atomic F adsorbed on Mo(321) precovered with 10.8 F per nm², 1.11 nm² cell; rev-vdW-DF2; shortest bond from adsorbate F to surface Mo: 2.08 Å